- monoclinic HfO2 [P21/c], interstitial Ir, net spin 0 μB at charge +3 and 1 μB at charge +2: r²SCAN + one-dimensional multiphonon theory with HSE06 coupling (remark: a lower electronic state was found; the host also self-traps holes; the repulsion is overstated; such values missed their lab check badly, and real capture can be far faster) direct MPE hole capture cross section at 300 K (initial charge +2) 2.5e-20 cm²